First-principles data

wurtzite GaN, (Zn_Ga + F_N) complex, charge -1, atom: F with 2 Ga at 1.89 to 2.14 Å and 1 Zn at 2.08 Å, part of the defect
functional: HSE06 ΔSCF on r²SCAN geometries
remark: such values missed their lab check, which had only other elements
F 1s binding energy minus that of fluorine substituting for nitrogen in charge state +2: -2.78 eV

hydroxylated α-Al2O3(0001) surface with 15.3 bridging OH groups per nm², F atom (in F4P; bonded to P; F-P 1.59 Å; one of 2 alike) of reacted PF5 (split into F4HOP (with OH from the slab, with no bond to the surface) and F (on Al)), adsorption density 0.73 nm⁻²
functional: PBEsol ΔSCF on r²SCAN+rVV10 geometries
remark: not checked against measurements; other products may be lower
F 1s core-level shift vs. the mean of the 5 F atoms bonded to P in gas-phase PF5: -3.31 eV

clean (001) face of HfO2 in the monoclinic phase, F atom (bonded to C; F-C 1.30 Å; one of 2 alike) of intact adsorbed hexafluorobutadiene, adsorption density 0.95 nm⁻²
functional: HSE06 ΔSCF on r²SCAN+rVV10 geometries
remark: not checked against measurements; the surface is metastable, as it has a lower form; at best metastable, as a reacted form is lower; a bond of the surface opens
shift in F 1s binding energy relative to F–C in gaseous C4F6 at 1.31 Å bond length: -0.76 eV

bare (100)-oriented silicon surface with asymmetric dimers in a primitive (2×2) pattern, F atom (bonded to Si of the surface; one of 3 alike) of reacted SF4 (split into FS (on Si) and 3 × F (on Si)), adsorption density 0.85 nm⁻²
functional: PBEsol ΔSCF on r²SCAN+rVV10 geometries
remark: not checked against measurements; other products may be lower
F 1s core-level shift vs. the mean of the 4 F atoms bonded to S in gas-phase SF4: -3.57 eV